Calculations on monoclinic CaBiSe3 [C2/m, monoclinic] with HSE06 yield an average of the 7 shortest interatomic distances from the Ca site of 3.189 angstrom.